Computed values

crystal & space group & case & theory & remark & result \\
\hline
tetragonal Co₂NiCu₂Al₅ & P4mm & +0.75% biaxial strain parallel to (001) & SevenNet-l3i5 (machine-learned potential) & - & elastic strain energy 0.392 meV per atom; average in-plane stress (tensile positive) 0.657 GPa \\
A-La₂O₃ & - & -0.75% [1-100] uniaxial strain & LDA & - & elastic strain energy 0.304 meV per atom; uniaxial stress (tension positive) -0.820 GPa \\
Ni4SiGe3 & Pmn21 & +3% uniaxial strain along [001], other dimensions held & PET-OMat-S (machine-learned potential) & - & elastic strain energy 5.994 meV per atom; uniaxial stress (tension positive) 4.676 GPa \\
Hf2ZrCN2 & P-3m1 & +1% uniaxial strain along [0001] & PET-OMat-S (machine-learned potential) & - & elastic strain energy 1.212 meV per atom; uniaxial stress (tension positive) 3.192 GPa \\
tetragonal ordered Zr₀.₂₅Ti₀.₇₅O₂ & P-4m2 & -3.6% biaxial (110) strain at constant perpendicular cell length & GFN1-xTB (tight binding) & - & elastic strain energy 26.64 meV per atom; average in-plane stress (tensile positive) -11.73 GPa \\
trigonal ordered Sn₀.₂₅Si₀.₂₅Ge₀.₅ & P3m1 & +1.5% [1-100] uniaxial strain & MACE-MPA-0 (machine-learned potential) & - & elastic strain energy 1.257 meV per atom; uniaxial stress (tension positive) 1.051 GPa \\
trigonal In₃GaTe₂Se₂ & P3m1 & +1.6% biaxial strain parallel to (0001) & PBE+D3(BJ) & - & elastic strain energy 3.056 meV per atom; average in-plane stress (tensile positive) 1.025 GPa \\
tetragonal ordered Hf₀.₇₅Zr₀.₂₅O₂ & P-4m2 & +2% biaxial strain parallel to (100) & PBEsol & - & elastic strain energy 7.308 meV per atom; average in-plane stress (tensile positive) 5.344 GPa \\
B20 CoSi & - & +0.8% biaxial strain parallel to (111) & PBEsol & - & elastic strain energy 1.836 meV per atom; average in-plane stress (tensile positive) 3.542 GPa \\
Au3Cu3Sn2 & Amm2 & +1.5% uniaxial strain along [100] & PBEsol & doubtful & elastic strain energy 0.696 meV per atom \\
GaAlSe3 & C2/m & +1% biaxial strain in the (001) plane & PET-OMat-S (machine-learned potential) & - & elastic strain energy 1.944 meV per atom; average in-plane stress (tensile positive) 1.302 GPa \\
rhombohedral HfTi₃C₃N & R3m & -1% biaxial strain parallel to (0001) & PET-OMat-S (machine-learned potential) & - & elastic strain energy 3.530 meV per atom; average in-plane stress (tensile positive) -5.317 GPa \\
MgZn3O4 & P3m1 & -1% biaxial strain in the (10-10) plane & SevenNet-0+D3(BJ) (machine-learned potential) & - & elastic strain energy 1.268 meV per atom; average in-plane stress (tensile positive) -1.676 GPa \\
β-Si₃N₄ & P6₃/m & under +4.5% shear between [0001] and [11-20] & GFN1-xTB (tight binding) & - & elastic strain energy 5.118 meV per atom; shear stress σs 3.213 GPa \\
TeO3 & R-3c & -4.5% biaxial strain in the (0001) plane, other dimensions held & PBEsol & - & elastic strain energy 33.32 meV per atom; average in-plane stress (tensile positive) -10.98 GPa \\
rhombohedral GaSc₃O₆ & R3 & +1% biaxial strain parallel to (0001) & optB88-vdW & - & elastic strain energy 2.750 meV per atom; average in-plane stress (tensile positive) 3.615 GPa \\